First-principles data

## CHCCH adsorbed on the Mo(111) surface
optB88-vdW//rev-vdW-DF2 results
remark: the same calculation in rev-vdW-DF2 missed its lab check
formation energy referenced to gas-phase CH<sub>4</sub> and H<sub>2</sub>: 2.44 eV

## F_O defect in a-In-Ga-O (In/Ga = 3/1), at an O site originally bonded to In at 2.15 Å, In at 2.16 Å, In at 2.17 Å, In at 2.21 Å, Fermi level at the conduction band minimum, against ½F2 and ½O2
HISS results
remark: a learned potential made the glass; not checked against measurements; one site in one model; in a larger cell the conduction band may take its electrons
energy required to form the defect in charge state -1: 0.75 eV

## CH<sub>3</sub>N on Si-terminated tetragonal MoSi<sub>2</sub>(112)
optB88-vdW//rev-vdW-DF2 results
remark: the same calculation in rev-vdW-DF2 missed its lab check
E<sub>form</sub> (ref. CH<sub>4</sub>(g), NH<sub>3</sub>(g), H<sub>2</sub>(g)): 0.12 eV

## PH/NiSi(010) (Ni/Si-terminated, axis convention b < a < c)
r²SCAN+rVV10//rev-vdW-DF2 results
remark: the same calculation in rev-vdW-DF2 missed its lab check
formation energy referenced to gas-phase PH<sub>3</sub> and H<sub>2</sub>: -1.64 eV

## Zr(N(CH3)2) adsorbed on Si-terminated ZrSi2(021) (axes c < a < b)
rev-vdW-DF2 results
remark: this method missed its lab check
formation energy ΔE<sub>f</sub> with respect to solid zirconium and gaseous CH<sub>4</sub>, NH<sub>3</sub> and H<sub>2</sub>: -0.01 eV

## Al(C2H5)F adsorbed on Al-terminated Al3Ta(110)
rev-vdW-DF2 results
remark: this method missed its lab check
formation energy ΔE<sub>f</sub> with respect to solid aluminum and gaseous CH<sub>4</sub>, HF and H<sub>2</sub>: -1.00 eV

## CCCC adsorbed on Si-terminated tetragonal WSi2(112)
RPBE//rev-vdW-DF2 results
remark: the same calculation in rev-vdW-DF2 missed its lab check
formation energy referenced to gas-phase CH<sub>4</sub> and H<sub>2</sub>: 8.44 eV

## N on O's site in amorphous In-Ga-Zn oxide (In:Ga:Zn = 5:1:6), at an O site originally bonded to Ga at 1.83 Å, Zn at 1.90 Å, In at 2.20 Å, Fermi level at the conduction band minimum, against ½N2 and ½O2
DD-PBE0 results
remark: a learned potential made the glass; not checked against measurements, and a related check on crystals missed; a single hole may be bound too weakly; one site in one model
energy required to form the defect in charge state 0: 4.35 eV

## a-Ga<sub>2</sub>O<sub>3</sub>:O_i, at a site where it rests at charge 0 as a peroxide ion, with O bonded to Ga at 1.88 Å, Ga at 2.15 Å, and O bonded to Ga at 1.98 Å, Ga at 2.08 Å, Fermi level at the conduction band minimum, against ½O2
HISS results
remark: a learned potential made the glass; not checked against measurements, and a related check on crystals missed; one site in one model
energy required to form the defect in charge state 0: 0.90 eV
energy required to form the defect in charge state -2: -3.72 eV

## Ir adatom bearing a cyclic CCHCHCHCH ligand on Ir(111)
optB88-vdW//rev-vdW-DF2 results
remark: the same calculation in rev-vdW-DF2 missed its lab check
formation energy relative to Ir(s), CH<sub>4</sub>(g) and H<sub>2</sub>(g): 6.10 eV

## interstitial O<sub>2</sub> in a-InGaZnO with In:Ga:Zn = 3:2:1, at a site beside a void where it rests at charge 0 as a triplet O2 molecule, with O bonded to no metal, and O bonded to In at 2.58 Å, Fermi level at the conduction band minimum, against O2 gas
HSE06 (relaxed in HSE06) results
remark: a learned potential made the glass; not checked against measurements, and a related check on crystals missed; without dispersion; one site in one model
energy required to form the defect in charge state 0: 1.17 eV
energy required to form the defect in charge state -1: 0.46 eV
energy required to form the defect in charge state -2: 0.15 eV

## CHCO adsorbed on O-precovered Rh(111) with 6.0 O atoms per nm², 1.01 nm² cell
optB88-vdW//rev-vdW-DF2 results
remark: the same calculation in rev-vdW-DF2 missed its lab check on clean surfaces
E<sub>form</sub> (ref. CH<sub>4</sub>(g), H<sub>2</sub>O(g), H<sub>2</sub>(g)): 2.96 eV
ΔΔE_ads vs. clean surface (positive = weaker binding): 0.55 eV

## fluorine substituting for oxygen in amorphous indium gallium zinc oxide (In:Ga:Zn = 1:2:1), at an O site originally bonded to Ga at 1.83 Å, In at 2.06 Å, Zn at 2.19 Å, Fermi level at the conduction band minimum, against ½F2 and ½O2
HSE06 (relaxed in HSE06) results
remark: a learned potential made the glass; not checked against measurements; one site in one model; may include the glass's own relaxation; includes a lasting rearrangement of the glass
energy required to form the defect in charge state -1: 0.08 eV

## CH3C(C)N adsorbate on the Al/Ni-terminated NiAl(110) facet
rev-vdW-DF2 results
remark: this method missed its lab check
E<sub>form</sub> (ref. CH<sub>4</sub>(g), NH<sub>3</sub>(g), H<sub>2</sub>(g)): 3.91 eV

## SiF2N(CH3)2 adsorbed on Si-terminated PtSi(011) (axes b < a < c)
optB88-vdW//rev-vdW-DF2 results
remark: the same calculation in rev-vdW-DF2 missed its lab check
ΔE<sub>form</sub> against gas-phase CH<sub>4</sub>, NH<sub>3</sub>, SiH<sub>4</sub>, HF and H<sub>2</sub>: -2.91 eV

## CCHCHC adsorbed on Al/Ir-terminated IrAl(110)
optB88-vdW//rev-vdW-DF2 results
remark: the same calculation in rev-vdW-DF2 missed its lab check
formation energy referenced to gas-phase CH<sub>4</sub> and H<sub>2</sub>: 5.23 eV

## SiN surface species on a TaSi<sub>2</sub>(10-12) slab with silicon termination
optB88-vdW//rev-vdW-DF2 results
remark: the same calculation in rev-vdW-DF2 missed its lab check
E<sub>form</sub> (ref. NH<sub>3</sub>(g), SiH<sub>4</sub>(g), H<sub>2</sub>(g)): -1.17 eV

## CH<sub>2</sub>CNHC adsorbed on the Co(0001) surface
RPBE//rev-vdW-DF2 results
remark: the same calculation in rev-vdW-DF2 missed its lab check
E<sub>form</sub> (ref. CH<sub>4</sub>(g), NH<sub>3</sub>(g), H<sub>2</sub>(g)): 5.84 eV

## low-density amorphous InGaZnO<sub>4</sub> (mass density 5.24 g/cm³) containing an Cl_i defect, mean over sites, Fermi level at the conduction band minimum, against ½Cl2
DD-PBE0 results
remark: a learned potential made the glass; not checked against measurements
energy required to form the defect in charge state -1: -1.95 eV

## Hf in P63/mmc, neutral Hf vacancy
RPBE on r²SCAN geometries results
remark: not checked against measurements
formation energy E<sub>f</sub>: 2.24 eV

## Cl on O's site in amorphous In-Ga-Zn oxide (In:Ga:Zn = 3:1:1), at an O site originally bonded to In at 2.06 Å, In at 2.06 Å, In at 2.17 Å, Fermi level at the conduction band minimum, against ½Cl2 and ½O2
DFT-HSE06 results
remark: a learned potential made the glass; not checked against measurements; one site in one model; includes a lasting rearrangement of the glass
energy required to form the defect in charge state -1: 2.16 eV

## a-In<sub>2</sub>O<sub>3</sub>:H_i, mean over sites, Fermi level at the conduction band minimum, against ½H2
DFT-r2SCAN results
remark: a learned potential made the glass; not checked against measurements
energy required to form the defect in charge state +1: -1.49 eV
formation energy of the defect with charge -1 (non-hydride configurations excluded at charge -1): 1.64 eV

## N_O defect in a-In-Ga-O (In/Ga = 2/1), at an O site originally bonded to Ga at 1.92 Å, Ga at 1.93 Å, In at 2.12 Å, In at 2.17 Å, Fermi level at the conduction band minimum, against ½N2 and ½O2
DFT-r2SCAN results
remark: a learned potential made the glass; not checked against measurements, and a related check on crystals missed; one site in one model
energy required to form the defect in charge state +1: 5.92 eV
energy required to form the defect in charge state -1: 4.19 eV

## one added water molecule (whole or as two hydroxyls) in amorphous In-Zn oxide (In:Zn = 1:3), at a site beside a void where it rests at charge 0 as two hydroxyls, with O bonded to Zn at 1.95 Å, Zn at 2.09 Å, Zn at 2.13 Å, and O bonded to Zn at 2.01 Å, In at 2.19 Å, Zn at 2.46 Å, Fermi level at the conduction band minimum, against water vapour
DFT-r2SCAN results
remark: a learned potential made the glass; not checked against measurements, and a related check on crystals missed; without dispersion; one site in one model; includes a lasting rearrangement of the glass
energy required to form the defect in charge state 0: -0.87 eV

## CH3CH adsorbed on N-terminated ε-TaN(10-11)
r²SCAN+rVV10//rev-vdW-DF2 results
remark: the same calculation in rev-vdW-DF2 missed its lab check
formation energy referenced to gas-phase CH<sub>4</sub> and H<sub>2</sub>: 0.59 eV

## Sc(cyclo[CCHCHCHCH])CpCl adsorbed on Al/Sc-terminated Al3Sc(111)
RPBE//rev-vdW-DF2 results
remark: the same calculation in rev-vdW-DF2 missed its lab check
formation energy ΔE<sub>f</sub> with respect to solid scandium and gaseous CH<sub>4</sub>, HCl and H<sub>2</sub>: 9.10 eV

## SiHI<sub>2</sub> adsorbed on the Si-terminated TiSi(210) surface (b < c < a)
rev-vdW-DF2 results
remark: this method missed its lab check; a bond is so stretched that an adsorbate may be little more than its pieces; some starts fell apart, so it may be short-lived
E<sub>form</sub> (ref. HI(g), SiH<sub>4</sub>(g), H<sub>2</sub>(g)): -3.39 eV

## adsorbed SiCl<sub>2</sub>I on Si–Ti-terminated C54-TiSi<sub>2</sub>(131) (lattice constants ordered a < b < c)
optB88-vdW//rev-vdW-DF2 results
remark: the same calculation in rev-vdW-DF2 missed its lab check
ΔE<sub>f</sub> [HCl(g)/SiH<sub>4</sub>(g)/HI(g)/H<sub>2</sub>(g) reference]: -4.80 eV

## N on O's site in amorphous In-Ga oxide (In:Ga = 1:1), at an O site originally bonded to Ga at 1.84 Å, Ga at 1.85 Å, In at 2.18 Å, Fermi level at the conduction band minimum, against ½N2 and ½O2
DFT-r2SCAN results
remark: a learned potential made the glass; not checked against measurements, and a related check on crystals missed; one site in one model
energy required to form the defect in charge state +1: 6.11 eV
energy required to form the defect in charge state -1: 3.86 eV

## Co(CO)<sub>3</sub> surface species on a CoSi<sub>2</sub>(111) slab with silicon termination
RPBE//rev-vdW-DF2 results
remark: the same calculation in rev-vdW-DF2 missed its lab check; some starts fell apart, so it may be short-lived
formation energy ΔE<sub>f</sub> with respect to solid cobalt and gaseous CH<sub>4</sub>, H<sub>2</sub>O and H<sub>2</sub>: 5.31 eV

## Rh(CH<sub>3</sub>C(CH<sub>2</sub>)CH<sub>3</sub>)(CO)<sub>2</sub> adsorbed on the Al/Rh-terminated RhAl(110) surface
optB88-vdW//rev-vdW-DF2 results
remark: the same calculation in rev-vdW-DF2 missed its lab check
formation energy ΔE<sub>f</sub> with respect to solid rhodium and gaseous CH<sub>4</sub>, H<sub>2</sub>O and H<sub>2</sub>: 4.21 eV

## fluorine substituting for oxygen in amorphous indium gallium zinc oxide (In:Ga:Zn = 1:3:6), at an O site originally bonded to Ga at 1.82 Å, Ga at 1.83 Å, Zn at 1.98 Å, Fermi level at the conduction band minimum, against ½F2 and ½O2
DD-PBE0 results
remark: a learned potential made the glass; not checked against measurements; one site in one model
energy required to form the defect in charge state +1: 0.51 eV